DFT results

- NbSe₄ (P4/mcc), (100) face, t_film = 5.9 Å: HSE06 (remark: doubtful) calculated band gap 0.25 eV
- HfTaSe (P4/nmm): HSE06+D3(BJ) near-Fermi-level density of states (DOS, window half-width ≈ 0.4 eV) 0.426 states/eV per atom
- In₂PSb (Ima2), neutral indium vacancy (next to 1 P and 3 Sb), 32 atoms per supercell, pure elements as reference: r²SCAN+D4 (remark: doubtful: it includes the strain energy of another functional's geometry) defect formation enthalpy ΔH_f 2.47 eV
- K2H2AlOF5 (Cmcm): r2SCAN calculated largest gap near E_F 7.131 eV, calculated energy of the lowest unoccupied state relative to the highest occupied state 7.131 eV
- NiGe₄ (P4/nbm): r2SCAN (remark: doubtful) near-Fermi-level density of states (DOS, window half-width ≈ 0.2 eV) 0.393 states/eV per atom
- Fe₆NiPtB₈ (C2): PBEsol average distance d_avg from Ni to the 7 nearest atoms 2.179 angstrom, average distance d_avg from Pt to the 7 nearest atoms 2.210 angstrom
- Ag₄Cu₃Al (P3m1): PBEsol near-Fermi-level density of states (DOS, window half-width ≈ 0.4 eV) 0.283 states/eV per atom
- BaRhPdSb₂ (P4/nmm), (100) face, t_film = 9.4 Å: HSE06 calculated band gap 0.00 eV
- Ba₃MgAg₂ (P4/mmm), neutral silver vacancy, cell size N_atoms = 24: HSE06 near-Fermi-level density of states (DOS, window half-width ≈ 0.4 eV) 0.802 states/eV per atom
- U2N2Te (I4/mmm), (101) surface, 3.7 Å film: r2SCAN near-Fermi-level density of states (DOS, window half-width ≈ 0.2 eV) 0.473 states/eV per atom, degree of spin polarisation around E_F 100 %, largest atomic spin magnetic moment 1.965 Bohr magnetons
- CaHfSiO₅ (C2/c): DD-r²SCANH calculated largest gap near E_F 8.334 eV, calculated energy of the lowest unoccupied state relative to the highest occupied state 8.334 eV
- Ba₂La₂CoTe₂O₁₂ (R3̄): MACE-MPA-0 (machine-learned potential) G_VRH 37.70 GPa, Hill Young's modulus E_H 98.49 GPa, c11 176.8 GPa, c12 79.31 GPa, c13 41.20 GPa, c33 115.9 GPa
- MnPdGa₂ (P4/mmm), (110) face, t_film = 7.9 Å: HSE12s total magnetic moment per atom 0.99 μB per atom
- CoAgCu2 (R3m), (11-20) surface, 7.8 Å film: EAM (force field) surface energy per unit area 1.43 J/m2
- La₂Co₃PtAs₄ (P4̄m2): PBEsol+DMFT largest screened d-shell local moment in the paramagnetic phase 0.882 Bohr magnetons, max. instantaneous d moment 1.570 Bohr magnetons
- Cu₂PtC₆N₈H₆ (P3̄m1), neutral hydrogen vacancy, cell size N_atoms = 69: HSE06+D3(BJ) (remark: doubtful) calculated largest gap near E_F 2.610 eV
- NbMo3Se4Te4 (P3m1), Cr substituting for Mo (next to 6 Se), 1 in 9: rVV10 (remark: doubtful: a missing or small moment may come from starting with too little spin, or none) total spin magnetic moment of the cell 0.018 Bohr magnetons
- Mg₂Zn₃S₄Te (R3m), (112̄0) face, t_film = 7.9 Å: r2SCAN surface energy per unit area 0.34 J/m2
- MgZn4Se5 (I-4): PBEsol compression modulus 61 GPa
- Mg3Y3Zn2Al (P-62m): PET-OMat-S (machine-learned potential) (remark: doubtful: it relaxed to a cell whose proportions differ from the given one's by over 8%; without LO-TO splitting) ω_max(Γ) 308 cm^-1
- InAl₃As₄ (P3m1), (112̄0) face, t_film = 6.1 Å: LDA electron affinity (EA) 4.50 eV
- Zr₂Ge (P31m), neutral germanium vacancy (site 2 of 2), 27-atom supercell, Ge-rich conditions: r2SCAN defect formation enthalpy ΔH_f 4.01 eV
- Ta₂NbVN₄ (P6̄m2), oxygen-on-nitrogen substitution (next to 3 Ta and 3 V), substituted fraction x = 1/16: HSE06 (remark: doubtful: it includes the strain energy of another functional's geometry) substitution energy -0.84 eV
- Li₂H₆SO₃ (Amm2): r²SCAN+D3(BJ) electron effective mass 0.45 mₑ
- Au₅Cu₃Sn₈ (P3m1), aluminum-on-tin substitution (site 6 of 8), substituted fraction x = 1/24: rev-vdW-DF2 near-Fermi-level density of states (DOS, window half-width ≈ 0.4 eV) 0.343 states/eV per atom
- Ba₃AgSb₂O₉ (P3̄m1), neutral silver-on-antimony antisite, cell size N_atoms = 45: r2SCAN (remark: doubtful: a missing or small moment may come from starting with too little spin, or none) near-Fermi-level density of states (DOS, window half-width ≈ 0.4 eV) 0.192 states/eV per atom
- AlGeO₃ (P3̄1m), (112̄0) face, t_film = 9.7 Å: LDA IP 7.79 eV
- NbS (P3̄m1), lead-on-niobium substitution, substituted fraction x = 1/18: GFN1-xTB (tight binding) (remark: doubtful: it relaxed to a cell whose proportions differ from the given one's by over 8%) near-Fermi-level density of states (DOS, window half-width ≈ 0.4 eV) 1.546 states/eV per atom
- Sr₄ZnIn, (110) film, approx. thickness 8 Å, Ga instead of the outermost In: r2SCAN work function 2.78 eV
- TiCo (Pnma), (010) surface, 10.2 Å film: r2SCAN near-Fermi-level density of states (DOS, window half-width ≈ 0.2 eV) 0.721 states/eV per atom
- InTe (R3̄m), sheet, 1 ML: rVV10 cleavage energy 0.32 J/m2
- FePd₅Cu₆ (Immm), (001) face, t_film = 11.5 Å: MACE-MPA-0 (machine-learned potential) surface energy per unit area 1.33 J/m2